[r²SCAN molecular dynamics] rearranged form of amorphous SiO2 with F, one impact of a neutral 25 eV Kr atom, incident along the normal, aimed at a point 0.1 Å from the highest Si atom, on a line that passes 0.89 Å from F 0.8 Å above the top and 0.10 Å from Si 0.4 Å below the top, slab at 0 K (remark: the total energy wasn't well conserved; one trajectory, not a mean; a learned potential made the glass): maximum recoil energy Er,max of O slab atoms = 1.46 eV, maximum recoil energy Er,max of Si slab atoms = 1.84 eV, maximum recoil energy Er,max of F slab atoms = 7.85 eV